ZrI3 in P63/mcm was studied in rev-vdW-DF2 (remark: not checked against measurements; has imaginary modes), where its harmonic free energy of formation at 200 °C (from solid Zr and I2 gas at 1 bar) equals -0.966 eV/atom, its harmonic free energy of formation at 300 °C (from solid Zr and I2 gas at 1 bar) equals -0.908 eV/atom and its harmonic free energy of formation at 400 °C (from solid Zr and I2 gas at 1 bar) equals -0.850 eV/atom. Nb2B3 in Cmcm was studied in RPBE//rev-vdW-DF2 (remark: not checked against measurements), where its harmonic free energy of formation at 200 °C equals -0.765 eV/atom, its harmonic free energy of formation at 300 °C equals -0.762 eV/atom and its harmonic free energy of formation at 400 °C equals -0.759 eV/atom. Within rev-vdW-DF2, Co2B in I4/mcm (remark: not checked against measurements) is found to have a harmonic free energy of formation at 200 °C of -0.261 eV/atom, a harmonic free energy of formation at 300 °C of -0.263 eV/atom and a harmonic free energy of formation at 400 °C of -0.266 eV/atom. Cr3Si-type Nb$_3$Al was studied in RPBE//rev-vdW-DF2 (remark: not checked against measurements), where its harmonic free energy of formation at 200 °C equals -0.188 eV/atom, its harmonic free energy of formation at 300 °C equals -0.188 eV/atom and its harmonic free energy of formation at 400 °C equals -0.188 eV/atom.